DFT results

When one Nb atom on free-standing pristine monolayer 1H-MoS2 is calculated with RPBE on r2SCAN+rVV10 geometries (remark: not checked against measurements; a trap on the path costs more to leave; assumes that the spin changes freely), the cross-layer diffusion barrier starting at the landing site is 2.37 eV.
We ran HSE06 ΔSCF on r2SCAN+rVV10 geometries on an O atom (bonded to H and C, and to Hf of the surface; donating an H bond to O) of intact adsorbed BuOH on amorphous HfO2 with 6.7 OH per nm² (coverage 0.84 per nm²) (remark: not checked against measurements; one small patch, and a learned potential made the glass) and found that its core-level O 1s binding-energy shift (relative to O bonded to H and C in gaseous BuOH) is -1.13 eV.
We ran r2SCAN on an O atom (bonded to 1 In, 1 Ga and 1 Zn at 1.82 to 2.09 Å) in amorphous InGaZnO_x (In/Ga/Zn molar ratio 2/2/1) (pristine structure from quench run 5) (remark: such values missed their lab check; a learned potential made the glass) and found that its C_Q (e²qQ/h) of ¹⁷O is 5.09 MHz and its asymmetry parameter of the nuclear quadrupole interaction is 0.29.
We ran r2SCAN on r2SCAN+rVV10 geometries on a C atom (bonded to 2 H, and to 2 Si of the surface) of intact adsorbed CH2 on clean Si(100)-p(2×2) with buckled dimers (adsorbed at a surface density of 0.85 × 10¹⁴ per cm²) and found that its ground-state q_Bader(C) is -1.43 e, its Bader charge on core-ionised C, counting the hole's positive charge is -1.69 e and its number of electrons gained by the adsorbate on core-hole formation from Bader analysis, which overestimates the charge transfer is 0.42.
We ran transition-state theory with Eckart tunneling on PW6B95-D3(BJ)//ωB97X-D3(BJ) on the gas-phase silylation reaction SiH2Cl2 + SiH4 → SiH3SiHCl2 + H2 (remark: not checked against measurements) and found that its log10 k at 100 °C (high-pressure limit, k in cm³ molecule⁻¹ s⁻¹) is -49.5, its log10 k at 200 °C (high-pressure limit, k in cm³ molecule⁻¹ s⁻¹) is -41.8, its log10 k at 300 °C (high-pressure limit, k in cm³ molecule⁻¹ s⁻¹) is -36.7 and its log10 k at 400 °C (high-pressure limit, k in cm³ molecule⁻¹ s⁻¹) is -33.1.
We ran r2SCAN on N_i in InGaZnO4 in P2/m (cation-ordered structure, total magnetic moment 1 μB for q = +2 and 2 μB for q = +1, metastable configuration at q = +2) (remark: one charge is never the lowest (negative U); one charge would lose its carrier to a band; from an extrapolated curve; such barriers missed their lab check, and real ones can be far lower) and found that its classical barrier to electron trapping by the defect in charge state +2, from configuration-coordinate curves is 0.01 eV, its electron capture barrier from Marcus theory (initial charge state +2) is 0.03 eV, its classical thermal barrier for hole capture from the 1D configuration-coordinate model, starting charge state +1 is 0.50 eV and its Marcus hole-capture barrier, q = +1 is 0.43 eV.
We ran r2SCAN+rVV10 on the parallel SnS2 (top)/GaS (bottom) heterobilayer switched from AbbA BcA to AbbA CaB stacking by interlayer sliding (sites labeled bottom to top, uppercase for anions and lowercase for cations, strained to the same lattice parameter) (remark: not checked against measurements; the shear stress is rough) and found that its peak interlayer shear stress (out of AbbA BcA stacking) is 305 MPa.
We ran ωB97M-V/SMD//B3LYP-D4 on the aqueous cleavage of the Hf-O bond of Hf(OH)3-OAl(OH)2(H2O) (a cluster model of doped or mixed HfO2) by H2O2 (keeping its O-O bond) (plus 3 explicit H2O, etchant conc. 1 M, route beginning with attachment of the incoming group to the metal) (remark: this method missed its lab check; the metal has fewer neighbors than in many solids, so may react far more easily than its film; the metal may hold too few waters; ωB97M-V's barriers on metals are below measured ones; forms with a further bridge, which can be much lower, were left out) and found that its ΔG‡ at 25 °C (maximum rise in G from the reactants or any prior minimum) is 50.4 kJ mol⁻¹ and its log10(k_Eyring/s⁻¹) per bond at 25 °C with 1 mol/L etchant is 4.0.
We ran PBEsol on r2SCAN+rVV10 geometries on a freestanding (011)-oriented Hf0.5Zr0.5O2 thin film 4 cation layers thick, cut from the ferroelectric orthorhombic Pca2_1 phase (1 × (F⁻ adsorbate on the positive side, substitutional F at an O site on the negative side) per 37 Å² cell, Hf and Zr occupying alternate planes, polar along c) (remark: not checked against measurements) and found that its specific surface energy (mean of both faces, relative to the crystal and free HF and H2O at 0 K) is 0.81 J m-2, its E_form referenced to monoclinic P21/c bulk and free molecular HF and H2O at 0 K is 526.7 meV per cation, its ΔE_bulk of the parent phase relative to the m-phase (P21/c) is 55.2 meV per cation, its reaction energy per pair of surface charges added to the bare film, consuming HF and releasing H2O (negative = favorable) is -4.041 eV and its vacuum level offset ΔE_vac (positive polar face minus negative polar face) is 1.75 eV.
When an O atom (bonded to H and Si, and to Si of the surface) of intact adsorbed SiMe3(OH) on bare CoSi2(111), ending in a Si-Co-Si trilayer (coverage 0.91 per nm²) is calculated with PBEsol ΔSCF on r2SCAN+rVV10 geometries (remark: not checked against measurements), the core-level O 1s binding-energy shift (relative to O bonded to H and Si in gaseous SiMe3(OH), after adding the adsorbate-free surface's work function) is 0.31 eV.
When a pair of neutral Li and W atoms in vacuum (lowest-energy state found, zero impact parameter, as a function of c.m. collision energy) is calculated with scalar-relativistic ωB97M-V (remark: not checked against measurements), the turning-point distance for a collision energy of 300 eV is 0.533 Å, the turning-point distance for a collision energy of 1000 eV is 0.3487 Å and the turning-point distance for a collision energy of 3000 eV is 0.219 Å.
When a free-standing (001) film of 6 cation layers cut from monoclinic (P21/c) ZrO2 (2×1 cell, bare) is calculated with r2SCAN+rVV10 (remark: not checked against measurements), the average net cation charge from Bader analysis in cation layer 1 from the surface, mean of both surfaces is 2.59 e, the average net cation charge from Bader analysis in cation layer 2 from the surface, mean of both surfaces is 2.67 e and the average net cation charge from Bader analysis in cation layer 3 from the surface, mean of both surfaces is 2.67 e.